First-principles data

crystal  method  energy relative to the initial configuration [eV]
Si: the Si(001) surface with 1 C, 2 O and 3 H added, structure ef4863  Ours   (PBEsol)  -0.68